## Nb₅Cu₂ (space group I4/mmm, No. 139)
PET-OMat-S (machine-learned potential) results
remark: without LO-TO splitting
highest Γ-point phonon frequency: 222 1/cm

## NiHgF₆ (space group R-3, No. 148)
WC results
remark: without LO-TO splitting
highest Γ-point phonon frequency: 628 1/cm

## Cu2NiSn (space group P4/mmm)
DFT-HSE06 results
remark: without LO-TO splitting
highest Γ-point phonon frequency: 212 1/cm

## CsTlLi₂Br₄ (space group I-42m, No. 121)
PET-OMat-S (machine-learned potential) results
remark: without LO-TO splitting
highest Γ-point phonon frequency: 237 1/cm

## HgCd₃Se₂Te₂ (space group P3m1, No. 156)
DFT-PBEsol results
remark: without LO-TO splitting
highest Γ-point phonon frequency: 187 1/cm

## MnRuRhGe (space group F-43m)
MACE-MPA-0 (machine-learned potential) results
remark: without LO-TO splitting
highest Γ-point phonon frequency: 232 1/cm

## Pt4Au3Sn (space group I4/mmm)
MACE-MPA-0 (machine-learned potential) results
remark: without LO-TO splitting
highest Γ-point phonon frequency: 151 1/cm

## MnCo₃Pd₂Ni₂ (space group P-4m2, No. 115)
PET-OMat-S (machine-learned potential) results
remark: without LO-TO splitting
highest Γ-point phonon frequency: 249 1/cm